Q: What does r²SCAN on r²SCAN+rVV10 geometries give for reacted Hf(OiPr)4 (turned into C12H29HfO4 (with H from the slab, on O)) on (101) face of alpha-cristobalite SiO2 carrying 4.9 hydroxyls per square nanometre as single silanols (coverage 0.61 per nm²) (remark: other products may be lower)?
A: The change in the vacuum energy level from the adsorbate-free to the adsorbate-covered surface is -0.37 eV.